Computed values

At the r2SCAN level, a Si dangling bond (backed by three Si) with added SH near the interface of HfO2 on Si(001) (at a depth of 0.6 Å in Si, measured from interface 1 between its upper (001) face and HfO2) (remark: one site in one model; this method missed its lab check) shows a S-H bond length (charge state 0) of 1.349 Å, a harmonic S-H stretch wavenumber (charge state 0) of 2609 cm-1, an anharmonic S-H stretch wavenumber (charge state 0) of 2507 cm-1, a harmonic S-D stretch wavenumber (charge state 0) of 1873 cm-1 and an anharmonic S-D stretch wavenumber (charge state 0) of 1820 cm-1.